Sc2ZnSnO6 [P-6m2] by DFT (PBEsol) -> volume 12.0 Å³/atom